formula; symmetry; functional; result
Cr2TiO8; #12; an optimally tuned hybrid (PBE-based); "calculated excess of the least direct gap over the band gap, by the optimally tuned hybrid 0.02 eV; tuned share of exact exchange at short range 15.3 %; spread of the Wannier function that it's tuned on 1.08 Å²"
ZnHfN2; #156; an optimally tuned hybrid (PBE-based, with a spin-orbit correction); calculated excess of the least direct gap over the band gap, by the optimally tuned hybrid 0.28 eV
sulvanite-type Cu3VTe4; #215; an optimally tuned hybrid (PBE-based, with a spin-orbit correction); calculated excess of the least direct gap over the band gap, by the optimally tuned hybrid 0.31 eV
chalcopyrite CuAlS2; I-42d; an optimally tuned hybrid (PBE-based, with a spin-orbit correction); calculated excess of the least direct gap over the band gap, by the optimally tuned hybrid 0.00 eV
ScHBr2; #194; an optimally tuned hybrid (PBE-based, with a spin-orbit correction); calculated excess of the least direct gap over the band gap, by the optimally tuned hybrid 0.13 eV
MgZn3O4; P63mc; an optimally tuned hybrid (PBE-based, with a spin-orbit correction); calculated excess of the least direct gap over the band gap, by the optimally tuned hybrid 0.00 eV
H2SiCO; Cmc21; an optimally tuned hybrid (PBE-based); "calculated excess of the least direct gap over the band gap, by the optimally tuned hybrid 0.00 eV; tuned share of exact exchange at short range 42.4 %; spread of the Wannier function that it's tuned on 1.43 Å²"
PbTiO3; #148; an optimally tuned hybrid (PBE-based, with a spin-orbit correction); calculated excess of the least direct gap over the band gap, by the optimally tuned hybrid 0.39 eV
K2VSbSe2S3; #40; an optimally tuned hybrid (PBE-based, with a spin-orbit correction); calculated excess of the least direct gap over the band gap, by the optimally tuned hybrid 0.00 eV
beta-Ga2O3; #12; an optimally tuned hybrid (PBE-based, with a spin-orbit correction); calculated excess of the least direct gap over the band gap, by the optimally tuned hybrid 0.00 eV
MgZnSe2; Pmn21; an optimally tuned hybrid (PBE-based, with a spin-orbit correction); calculated excess of the least direct gap over the band gap, by the optimally tuned hybrid 0.00 eV
InAlSb2; #115; an optimally tuned hybrid (PBE-based, with a spin-orbit correction); calculated excess of the least direct gap over the band gap, by the optimally tuned hybrid 0.00 eV